Computed values

Within DFT (r2SCAN), Y$_{2}$ScAlN$_{4}$ in R3m, rhombohedral is found to have an atomic volume of 12 A^3/atom.
Within DFT (r2SCAN), Co3In2Bi2 in C2/m is found to have an average DOS within approximately ±0.2 eV of the Fermi level of 0.444 states/eV per atom, a spin polarization near the Fermi level of -1.49 % and a max. atomic spin moment m$_{s}$ of 1.718 μB.
Cd$_{3}$ZnSSe$_{3}$ in R3m, rhombohedral was studied in Stillinger-Weber (force field), where its Voigt–Reuss–Hill shear modulus equals 33.35 GPa, its VRH Young's modulus equals 84.28 GPa, its single-crystal elastic constant C11 equals 104.6 GPa, its single-crystal elastic constant C12 equals 36.01 GPa, its single-crystal elastic constant C13 equals 34.90 GPa and its single-crystal elastic constant C33 equals 114.0 GPa.
Within PET-OMat-S (machine-learned potential), Hf$_{3}$P$_{4}$ in I$\bar{4}$3d, cubic is found to have a lowest zone-center optical phonon frequency (negative if imaginary) of 63.10 1/cm.
In$_{2}$AgSn in P$\bar{3}$m1, trigonal (cell parameters taken from In$_{2}$CuSn) was studied in DFT-PBE, where its average nearest-neighbor distance equals 2.952 Å and its mean Ag-site bond distance (CN = 6) equals 2.884 Å.
ZrSiO$_{4}$ in F$\bar{4}$3m, cubic (at 5 GPa) was studied in PBE+SOC, where its average electron effective mass equals 0.67 mₑ.
Within DFT-PBE, Cs6Cl5Br in Cmmm (remark: doubtful: it includes the strain energy of another functional's geometry) is found to have a formation enthalpy of -1.9 eV atom⁻¹.
Within HSE06@PBE, Mo$_{2}$SeTe$_{3}$ in P3m1, trigonal (-1% uniaxial strain parallel to [0001]) is found to have a calculated direct band gap of 1.229 eV.